DFT results

| Crystal | Symmetry | Case | Functional | Remark | Result |
|---|---|---|---|---|---|
| Sc4Ag2ZnGa | R-3m | (11-20) surface, 9.5 Å film | r²SCAN+SOC | - | D(E) averaged from about 0.2 eV below to about 0.2 eV above EF 0.868 states/eV per atom |
| Ta₂Nb₄CN₅ | C2/m | neutral V_{Nb} (next to 6 N), 36-atom cell | r2SCAN | - | D(E) averaged from about 0.4 eV below to about 0.4 eV above EF 0.278 states/eV per atom |
| Sc₂ZrAl₅(100) surface | I4/mmm | 10.2 Å film | optB88-vdW | doubtful: it includes the strain energy of another functional's geometry | specific surface energy 1.41 J/m2 |
| ZnGePAs | Cc | Se_{P}, 1 in 8 | PBEsol | doubtful | substitutional energy 0.36 eV |
| NbVMo₂B₄ | Amm2 | - | r2SCAN | - | E_f -0.70 eV per atom |
| LaYIn₆ | P6̄m2 | neutral V_{In} (site 1 of 2), 24-atom cell | r2SCAN | - | mean outward displacement of first-shell atoms from the defect site -0.029 Å; max. displacement of host atoms 0.107 Å |
| InGa₄AlSb₆(010) surface | Cm | 19.6 Å film | HISS+SOC | - | E_vac − E_CBM 3.72 eV |
| ScAu₂Zn | Fm3̄m | Y_{Sc}, 1 in 8 | LDA+SOC | - | D(E) averaged from about 0.4 eV below to about 0.4 eV above EF 0.439 states/eV per atom |